With r²SCAN ΔSCF, we obtain for a Zn atom (neighbours O at 1.88, 1.93 and 1.94 Å; nearest metal Zn at 3.01 Å; 2.13 Å from the defect) at an O vacancy (charge +2; the missing O was bonded to 4 Zn; nearest metals Zn at 1.8 Å, Zn at 1.9 Å, Zn at 2.0 Å, Zn at 2.1 Å and Zn at 3.0 Å) in a-InZnO (In:Zn = 1:3) (remark: not checked against measurements; a learned potential made the glass; without the cell's charged background, about 0.2 eV higher per unit of positive charge) a Zn 2p core-level binding energy shift relative to the Zn average in the defect-free film of 0.86 eV.